First-principles data

With r2SCAN meta-GGA, we obtain for PbTaNO2 (space group P4/mmm) a density of 10.79 g/cm³, a mean distance to the nearest neighbour of 2.188 Å, a lattice constant a of 4.019 Å, a lattice constant c of 4.139 Å and a mean distance from the Pb site to its 12 nearest neighbours of 2.870 Å.
Calculations on Ba2ScTaO6 (space group P4/mmm) with r2SCAN meta-GGA yield a density of 7.042 g/cm³, a mean distance to the nearest neighbour of 2.173 Å, a lattice constant a of 4.108 Å, a lattice constant c of 8.335 Å and a mean distance from the Sc site to its 6 nearest neighbours of 2.109 Å.
Calculations on Li3GaH6 (space group C2/m) with r2SCAN meta-GGA yield a density of 1.904 g/cm³ and a β of the conventional cell of 122.9 °.
With DFT (PBEsol), we obtain for Mg2Pt10As3P (space group C2) a density of 14.50 g/cm³, a mean distance to the nearest neighbour of 2.414 Å, a lattice constant a of 8.274 Å, a lattice constant b of 10.08 Å, a lattice constant c of 6.796 Å and a β of the conventional cell of 114.3 °.
With DFT (PBEsol), we obtain for Lu6TaO12 (space group R-3) a density of 9.825 g/cm³, a mean distance to the nearest neighbour of 2.093 Å, a lattice constant a of 9.579 Å, a lattice constant c of 9.079 Å and a mean distance from the Lu site to its 7 nearest neighbours of 2.276 Å.
With r2SCAN meta-GGA, we obtain for MgSnSe2 (space group P4/mmm) a density of 5.145 g/cm³, a mean distance to the nearest neighbour of 2.895 Å, a lattice constant a of 4.096 Å, a lattice constant c of 5.790 Å and a mean distance from the Sn site to its 6 nearest neighbours of 2.896 Å.
Calculations on YCu2As2Te2O4 (space group I4/mmm) with r2SCAN+D3(BJ) yield a density of 6.444 g/cm³, a mean distance to the nearest neighbour of 2.265 Å, a lattice constant a of 3.715 Å, a lattice constant c of 25.58 Å and a mean distance from the As site to its 4 nearest neighbours of 2.039 Å.
With DFT (PBEsol), we obtain for HfZrTi2Cr2Ru2 (space group P-4m2) a density of 9.139 g/cm³, a mean distance to the nearest neighbour of 2.703 Å, a lattice constant a of 4.420 Å, a lattice constant c of 6.246 Å and a mean distance from the Cr site to its 8 nearest neighbours of 2.706 Å.
With r2SCAN meta-GGA, we obtain for Ti2VSi2 (space group P4/mbm) a density of 4.657 g/cm³, a mean distance to the nearest neighbour of 2.454 Å, a lattice constant a of 6.450 Å, a lattice constant c of 3.477 Å and a mean distance from the Ti site to its 6 nearest neighbours of 2.586 Å.
Calculations on MnCo4Al2Ga (space group Pmmm) with r2SCAN meta-GGA (remark: doubtful) yield a density of 7.424 g/cm³, a mean distance to the nearest neighbour of 2.446 Å, a lattice constant a of 2.915 Å, a lattice constant b of 3.989 Å, a lattice constant c of 7.970 Å and a mean distance from the Ga site to its 14 nearest neighbours of 2.636 Å.
With r2SCAN meta-GGA, we obtain for Sc4BiSe3 (space group P2/c) a density of 5.898 g/cm³, a mean distance to the nearest neighbour of 2.726 Å, a lattice constant a of 6.884 Å, a lattice constant b of 7.921 Å, a lattice constant c of 6.849 Å and a β of the conventional cell of 109.4 °.
Calculations on Ga4Al3InAs6Bi2 (space group Cm) with HSE06 hybrid DFT yield a density of 5.415 g/cm³, a mean distance to the nearest neighbour of 2.524 Å, a lattice constant a of 14.44 Å, a lattice constant b of 8.349 Å, a lattice constant c of 8.346 Å and a β of the conventional cell of 125.1 °.
With r2SCAN meta-GGA, we obtain for PbCdS2 (space group I-42d) a density of 5.860 g/cm³, a mean distance to the nearest neighbour of 2.632 Å, a lattice constant a of 6.960 Å, a lattice constant c of 8.979 Å and a mean distance from the Cd site to its 4 nearest neighbours of 2.552 Å.
Calculations on Ti6CuRhPt4 (space group Cmmm) with r2SCAN meta-GGA yield a density of 11.40 g/cm³ and a mean distance to the nearest neighbour of 2.721 Å.
With r2SCAN meta-GGA, we obtain for W2Pt3 (space group I4/mmm) a density of 20.60 g/cm³, a mean distance to the nearest neighbour of 2.734 Å, a lattice constant a of 2.746 Å, a lattice constant c of 20.37 Å and a mean distance from the W site to its 12 nearest neighbours of 2.772 Å.
Calculations on Cu2Cr3NbS8 (space group R-3m) with r2SCAN meta-GGA yield a density of 4.270 g/cm³, a mean distance to the nearest neighbour of 2.303 Å, a lattice constant a of 7.093 Å, a lattice constant c of 16.93 Å and a mean distance from the Nb site to its 6 nearest neighbours of 2.459 Å.
With r2SCAN meta-GGA, we obtain for HfZr2SiO8 (space group Immm) a density of 6.265 g/cm³, a mean distance to the nearest neighbour of 1.913 Å, a lattice constant a of 6.221 Å, a lattice constant b of 6.618 Å, a lattice constant c of 6.657 Å and a mean distance from the Zr site to its 6 nearest neighbours of 2.090 Å.
With DFT (PBEsol), we obtain for TlGeTe3 (space group P2_1/m) a density of 7.487 g/cm³, a mean distance to the nearest neighbour of 2.882 Å, a lattice constant a of 5.541 Å, a lattice constant b of 4.244 Å, a lattice constant c of 12.55 Å and a β of the conventional cell of 97.39 °.
Calculations on YHfPt6 (space group Cmmm) (Cmmm order) with r2SCAN meta-GGA yield a density of 18.00 g/cm³, a mean distance to the nearest neighbour of 2.823 Å, a lattice constant a of 5.721 Å, a lattice constant b of 17.14 Å and a lattice constant c of 8.116 Å.
With DFT (PBEsol), we obtain for CaLaAuCd (space group F-43m) a density of 7.834 g/cm³, a mean distance to the nearest neighbour of 3.227 Å, a lattice constant a of 7.454 Å and a mean distance from the Cd site to its 8 nearest neighbours of 3.227 Å.
Calculations on IrCuN4 (space group Cmmm) with r2SCAN meta-GGA yield a density of 8.502 g/cm³, a mean distance to the nearest neighbour of 1.895 Å, a lattice constant a of 6.300 Å, a lattice constant b of 6.314 Å, a lattice constant c of 3.062 Å and a mean distance from the N site to its 3 nearest neighbours of 1.953 Å.
Calculations on Zr2PtNi3In2 (space group P-4m2) with r2SCAN meta-GGA yield a density of 10.07 g/cm³, a mean distance to the nearest neighbour of 2.738 Å, a lattice constant a of 4.484 Å, a lattice constant c of 6.426 Å and a mean distance from the Pt site to its 8 nearest neighbours of 2.791 Å.
With r2SCAN meta-GGA, we obtain for CoCuAgAl3 (space group I4/mmm) a density of 6.434 g/cm³, a mean distance to the nearest neighbour of 2.529 Å, a lattice constant a of 4.107 Å, a lattice constant c of 19.05 Å and a mean distance from the Cu site to its 8 nearest neighbours of 2.499 Å.
Calculations on Sc3PtCu2 (space group P4/mmm) with r2SCAN meta-GGA yield a density of 7.344 g/cm³, a mean distance to the nearest neighbour of 2.810 Å, a lattice constant a of 3.277 Å, a lattice constant c of 9.626 Å and a mean distance from the Cu site to its 8 nearest neighbours of 2.814 Å.
With r2SCAN meta-GGA, we obtain for Sc4NiPt2Pd (space group R-3m) a density of 8.814 g/cm³, a mean distance to the nearest neighbour of 2.779 Å, a lattice constant a of 4.609 Å, a lattice constant c of 22.58 Å and a mean distance from the Ni site to its 8 nearest neighbours of 2.798 Å.
With r2SCAN+D3(BJ), we obtain for TiNbS (space group P4/nmm) a density of 5.853 g/cm³, a mean distance to the nearest neighbour of 2.512 Å, a lattice constant a of 3.303 Å, a lattice constant c of 8.986 Å and a mean distance from the S site to its 5 nearest neighbours of 2.496 Å.
With DFT (PBEsol), we obtain for RbLi3Al4H4 (space group Pm) a density of 1.531 g/cm³, a mean distance to the nearest neighbour of 1.910 Å, a lattice constant a of 7.080 Å, a lattice constant b of 4.520 Å, a lattice constant c of 7.576 Å and a β of the conventional cell of 102.4 °.
Calculations on C16H24Br4CuN2 (space group C2) with HSE06+D3 yield a density of 1.954 g/cm³, a mean distance to the nearest neighbour of 1.228 Å, a lattice constant a of 10.36 Å, a lattice constant b of 7.397 Å, a lattice constant c of 13.98 Å and a β of the conventional cell of 95.04 °.
With HSE06+D3, we obtain for NS3F (space group Pc) a density of 2.033 g/cm³, a mean distance to the nearest neighbour of 1.659 Å, a lattice constant a of 5.365 Å, a lattice constant b of 6.345 Å, a lattice constant c of 7.802 Å and a β of the conventional cell of 127.4 °.
With r2SCAN meta-GGA, we obtain for hcp Sn (space group P63/mmc) a density of 7.323 g/cm³, a mean distance to the nearest neighbour of 3.346 Å, a lattice constant a of 3.382 Å, a lattice constant c of 5.434 Å and a shortest distance from Sn to another atom of 3.346 Å. Experimentally, Sn (white, I41/amd) has a density of 7298 kg/m³ (293 K).
With r2SCAN meta-GGA, we obtain for Cd2Sn3O8 (space group C2/m) a density of 6.621 g/cm³, a mean distance to the nearest neighbour of 2.088 Å, a lattice constant a of 10.94 Å, a lattice constant b of 6.328 Å, a lattice constant c of 5.387 Å and a β of the conventional cell of 107.6 °.
Calculations on Cu2ZnSnS2Se2 (space group P1) (P1 order with 50% unlike pairs) with r2SCAN meta-GGA yield a density of 5.167 g/cm³, a mean distance to the nearest neighbour of 2.343 Å, a lattice constant a of 6.798 Å, a lattice constant b of 6.812 Å and a lattice constant c of 7.852 Å.